Calculated properties

OH-terminated monoclinic HfO2(-111) (2.3 terminal and 2.3 bridging OH nm⁻²), (dimethylamino)trimethylsilane adsorbed, cell footprint 1.31 nm²
functional: r2SCAN+rVV10
shortest distance from the molecule's N to the surface's Hf: 2.52 angstrom
adsorption-induced elongation of the molecule's longest-stretched Si-N bond: 6 %
Bader net charge of the adsorbate: 0.07 e